Calculated properties

When a surface Ru atom (bonded to 6 Al and 4 Ru, and to C of the adsorbate; 0.1 Å above the adsorbate-free surface's top heavy atom; one of 2 alike) beside intact adsorbed CoCp(CO)2 on clean RuAl(110) slab (adsorbate coverage of 1.00 per nm²) is calculated with r2SCAN+rVV10, the smallest bond length d(Ru–Al) is 2.58 Å, the d_max(Ru–Al) is 2.71 Å, the Ru-Ru bond length (min) is 2.94 Å, the maximum Ru–Ru bond length is 3.06 Å and the distance from surface Ru to the bonded C atom of the adsorbate is 1.97 Å.